| Crystal | Case | Theory | Remark | Relative potential energy (reference: substrate at rest, projectile far from the surface) [eV] |
|---|---|---|---|---|
| clean (100) surface of silicon with buckled dimers in a p(2×2) arrangement | one impact of a neutral 5 eV Cl atom, incident perpendicular to a 0 K slab, targeted 0.1 Å from the uppermost Si atom, undeflected path passing 0.10 Å from a top Si atom and 1.82 Å from one 1.4 Å below the top, at the instant of peak force on the projectile | PBEsol on r²SCAN geometries | not checked against measurements; one trajectory, not a mean | 0.03 |
| bare Pt(111) surface | one impact of a neutral 6.8 eV Xe atom, target at 0 K, bombarded at 45° to the normal, line of incidence 1.08 and 1.87 Å from two Pt atoms in the top surface plane, when the incident particle experiences the largest force | PBEsol on r²SCAN geometries | not checked against measurements; one trajectory, not a mean | 2.23 |